DFT results

1. cubic WO<sub>3</sub>: r²SCAN shifted to the HSE06 gap α at 589 nm (direct transitions only) 0.00 per μm, ideal PCE at 0.5 μm absorber thickness (direct transitions only) 3.8 %